[DFT-r2SCAN] CaLaNi10 (space group Pmmm, orthorhombic): formation enthalpy = -0.2 eV atom⁻¹
[DFT-r2SCAN] Y3Rh4 (space group R-3, rhombohedral): formation enthalpy = -0.8 eV atom⁻¹
[r2SCAN+U+rVV10] Fe2TcCl8 (space group C2/m): formation enthalpy = -1.0 eV atom⁻¹
[DFT-r2SCAN] GdH3 (space group P63/mmc): formation enthalpy = -0.7 eV atom⁻¹
[DFT-r2SCAN] Y4Pd12Al (space group Im-3m): formation enthalpy = -0.9 eV atom⁻¹
[DFT-r2SCAN] Fe2Pd5Zn (space group Pbam, orthorhombic): formation enthalpy = -0.3 eV atom⁻¹
[DFT-r2SCAN] YMgPdAu (space group F-43m, cubic): formation enthalpy = -0.8 eV atom⁻¹
[DFT-r2SCAN] U2MnCo3Si4 (space group P-4m2, tetragonal): formation enthalpy = -0.5 eV atom⁻¹
[r2SCAN+rVV10] RbCu2P2S6 (space group P-1, triclinic): formation enthalpy = -0.5 eV atom⁻¹
[DFT-r2SCAN] Ni2CuAgN (space group P4/mmm, tetragonal): formation enthalpy = 0.0 eV atom⁻¹
[DFT-r2SCAN] Cd4GeS6 (space group Cc): formation enthalpy = -0.7 eV atom⁻¹
[DFT-r2SCAN] Mn5Pd6Ga (space group Immm, orthorhombic): formation enthalpy = -0.5 eV atom⁻¹
[r2SCAN+rVV10] C16H14S2 (space group P-1, triclinic): formation enthalpy = 0.3 eV atom⁻¹
[DFT-r2SCAN] AuInSn2 (space group Cmcm, orthorhombic): formation enthalpy = 0.0 eV atom⁻¹
[DFT-r2SCAN] Pu2P3N7 (space group P21212): formation enthalpy = -1.1 eV atom⁻¹
[DFT-r2SCAN] MgAuIn (space group P-62m): formation enthalpy = -0.4 eV atom⁻¹
[DFT-r2SCAN] InHf5S8 (space group C2/m, monoclinic): formation enthalpy = -1.6 eV atom⁻¹
[DFT-r2SCAN] KTl2GaF6 (space group Fm-3m, cubic): formation enthalpy = -2.6 eV atom⁻¹
[r2SCAN+rVV10] KNa2IrBr6 (space group R3, rhombohedral): formation enthalpy = -1.2 eV atom⁻¹
[r2SCAN+U] BaYb2CoO5 (space group Pnma, orthorhombic): formation enthalpy = -2.9 eV atom⁻¹
[DFT-r2SCAN] Ca4FeSn8 (space group Pmm2, orthorhombic): formation enthalpy = -0.4 eV atom⁻¹
[r2SCAN+rVV10] KBaSeBr (space group P4/mmm, tetragonal): formation enthalpy = -2.1 eV atom⁻¹
[DFT-r2SCAN] ZrPd2Au2 (space group C2/m): formation enthalpy = -0.6 eV atom⁻¹
[DFT-r2SCAN] Zr3Pd4Cu2 (space group C2/m, monoclinic): formation enthalpy = -0.6 eV atom⁻¹